Calculations on TlNdSe2 (thallium neodymium selenide) (#166) with r2SCANh (remark: 4f moments left out) yield a net magnetization of 0.00 μB/atom.
With GGA-PBEsol, we obtain for Hf6ReZn5 (Cmmm) a net magnetization of 0.00 μB/atom.
Calculations on TlReTcO8 (P-1) with r2SCAN+rVV10 yield a formation energy per atom of -1.45 eV per atom.
With r2SCAN+rVV10, we obtain for TaMo2Te5I (#59) a formation energy per atom of -0.33 eV per atom.
Calculations on GdInBr6 (gadolinium indium bromide) (#5) with r2SCAN+rVV10 yield a shear modulus of 7 GPa and a modulus of elasticity in tension of 18 GPa.
With HSE06 hybrid DFT, we obtain for Li4AgI5 (lithium silver iodide) (#82) a computed E_gap of 4.61 eV.
Calculations on La4Pd2ThTe8 (lanthanum palladium thorium telluride) (#4) with r2SCAN+rVV10 yield a net magnetization of 0.00 μB/atom.
Calculations on Zn4PS2Br (I-42m) with r2SCAN meta-GGA yield a calculated density of 4.27 g/cm3, an energy above the convex hull of competing phases of 20 meV per atom and a cohesive energy per atom of 2.81 eV per atom.
Calculations on Ni3ZnGa2 (P-3m1) (slab: large) with r2SCAN meta-GGA yield a DFT-r2SCAN adsorption energy of atomic hydrogen of -0.52 eV, a r2SCAN-calculated adsorption energy E_ads for CH3 of 0.80 eV and a r2SCAN adsorption energy of H relative to that of CH3 of -1.32 eV.
Calculations on CsPb26Se26Br (#225) with HSEsol yield a computed E_gap of 0.84 eV.
Calculations on La2WO6 (lanthanum tungsten oxide) (#19) with r2SCAN meta-GGA yield a shear modulus of 34 GPa and a modulus of elasticity in tension of 92 GPa.
Calculations on Sn2Mo3O8 (tin molybdenum oxide) (#160) with r2SCAN meta-GGA yield a formation energy per atom of -1.88 eV per atom.